First-principles data

DFT (r2SCAN) predicts that the point defect Re_Nb in ζ-diniobium pentoxide (remark: this charge state isn't settled) has a Bader charge on Re for defect charge state q = +2 of 3.14 e, a Bader charge on Re for defect charge state q = +1 of 2.92 e, a Bader charge on Re for defect charge state q = 0 of 2.70 e, a Bader charge on Re for defect charge state q = -1 of 2.47 e and a Bader charge on Re for defect charge state q = -3 of 2.16 e.

DFT (r2SCAN) predicts that the point defect Re_Al in CuAu-I GaAlAs2 (an ordered alloy) has a Bader charge on Re for defect charge state q = +2 of 0.57 e, a Bader charge on Re for defect charge state q = +1 of 0.50 e, a Bader charge on Re for defect charge state q = 0 of 0.41 e and a Bader charge on Re for defect charge state q = -1 of 0.32 e.

r²SCAN+rVV10 gives the point defect Re_As in alpha-diarsenic triselenide (on the 4e site with 3 Se neighbours at a mean 2.43 Å) a Bader charge on Re for defect charge state q = 0 of 0.75 e, a Bader charge on Re for defect charge state q = -1 of 0.71 e and a Bader charge on Re for defect charge state q = -2 of 0.65 e.

DFT (r2SCAN) predicts that the point defect Re_Nb in trigonal lithium metaniobate (remark: this charge state isn't settled) has a Bader charge on Re for defect charge state q = -4 of 2.15 e.